Calculated properties

[PBEsol] KNaCdTe2 [I-4m2, tetragonal]: m_h* (harmonic average over directions) = 0.410 mₑ, isotropic shear modulus μ (Hill approximation) = 4.91 GPa, Hill-averaged Young's modulus = 13.57 GPa, single-crystal elastic constant C11 = 39.42 GPa, single-crystal elastic constant C12 = 9.59 GPa
[optB88-vdW] YZr3 [P63/mmc]: volume = 24.8 Å3/atom
[mBEEF] Co2NiAl [P4/mmm, tetragonal], -1% uniaxial deformation along [110]: volume = 11.1 Å3/atom
[HSE06] Ti4N [Pm-3m, cubic]: density of states within about 0.2 eV of the Fermi energy = 0.712 states/eV per atom
[PBEsol] Ag2In2GeO6 [C2/m, monoclinic]: volume = 14.6 Å3/atom
[EAM (force field)] ordered W0.5Mo0.5 [Fd-3m, cubic]: E − E(Cmmm) = 2.75 meV per atom
[PBEsol] LuAlSn [P-6m2, hexagonal]: volume = 21.7 Å3/atom
[PBEsol] Ti4RhAu3 [I4/mmm, tetragonal]: single-crystal elastic constant C33 = 279.7 GPa, single-crystal elastic constant C44 = 105.1 GPa, ν_VRH = 0.324, longitudinal wave velocity of the polycrystalline aggregate = 4.810 km/s, isotropic aggregate V_S = 2.455 km/s, Debye temperature from elastic constants = 327.4 K